Computed values

Q: What does PBE0-D3(BJ) give for gaseous Y(iPr)3?
A: The coordination bond length Y-C, central atom to ligand is 2.330 angstrom, the intrinsic atomic orbital (IAO) charge of the central Y atom is 1.17 e and the Bader partial charge on the Y centre is 1.92 e.